compound & space group & system & functional & remark & result \\
\hline
RbLi2BiCl6 & R-3 & - & DFT (PBEsol) & - & ΔE$_{f}$ -1.6 eV per atom \\
TiAu2 & I4/mmm & - & r2SCAN+rVV10 & - & ΔE$_{f}$ -0.5 eV per atom \\
monoclinic S1 Se1 Zn2 & Cm, no. 8 & - & DFT (PBEsol) & - & ΔE$_{f}$ -0.7 eV per atom \\
tetragonal Li1 Na1 O4 Te1 & I$\bar{4}$, no. 82 & +0.8% strain applied along the [110] axis & DFT (r2SCAN) & without LO-TO splitting & top zone-centre optical mode 796 cm⁻¹ \\
hexagonal Al1 Cu1 Mg1 & P$\bar{6}$2m, no. 189 & - & hybrid DFT (HSE06) & - & N(E) within ~0.2 eV of E$_{F}$ 0.290 states/eV per atom; modulus of rigidity (Hill average) 30.84 GPa; polycrystalline Young's modulus (Hill) 81.34 GPa; second-order elastic constant C$_{11}$ 115.5 GPa; second-order elastic constant C$_{12}$ 68.33 GPa; second-order elastic constant C$_{13}$ 44.51 GPa \\
trigonal Ba2 H6 Zn1 & P$\bar{3}$m1, no. 164 & under biaxial strain of +2.4% in the (0001) plane, other dimensions fixed & DFT (r2SCAN) & - & static dielectric constant κ 17 \\
monoclinic Ir1 Sn1 Te4 & C2/m, no. 12 & +4.5% strain along the [001] axis, no transverse cell relaxation & DFT (r2SCAN) & - & theoretical E$_{gap}$ 0.0 eV \\
monoclinic Al1 B2 Ga1 Sb4 & Cm, no. 8 & - & hybrid DFT (HSE06) & - & theoretical E$_{gap}$ 0.7 eV \\
monoclinic Sc1 Sr1 Te4 Y1 & P2/m, no. 10 & under biaxial strain of +2.4% in the (001) plane, other dimensions fixed & PET-OMAD-S (machine-learned potential) & - & strain energy 9.648 meV atom⁻¹; average in-plane stress (tensile positive) 1.775 GPa \\
tetragonal As2 La1 Pt2 & I4/mmm, no. 139 & - & AM05 & - & N(E) within ~0.2 eV of E$_{F}$ 0.466 states/eV per atom \\
tetragonal Be1 Mg1 Sb4 Sn2 & I$\bar{4}$2m, no. 121 & - & rVV10 & - & ΔE$_{f}$ 0.0 eV per atom \\
trigonal Br1 Co1 O6 Sr1 & P312, no. 149 & +0.5% strain applied along the [0001] axis & DD-RSH-CAM & - & theoretical direct gap E$_{g}$,dir 4.921 eV \\
orthorhombic Mo5 Si1 & Cmmm, no. 65 & - & DFT (r2SCAN) & - & ΔE$_{f}$ 0.0 eV per atom \\
trigonal Cu3 O2 Rb1 & P$\bar{3}$m1, no. 164 & - & DFT (PBEsol) & - & average electron effective mass 1.19 m₀ \\
InGa2Ge & P4/mmm & - & DFT (PBEsol) & without LO-TO splitting & top zone-centre optical mode 144 cm⁻¹ \\
Al3GaP2Bi2 & C2 & - & DFT (PBEsol) & doubtful & average high-frequency dielectric constant 14.16; n$_{avg}$ (long-wavelength limit, mean over directions) 3.763 \\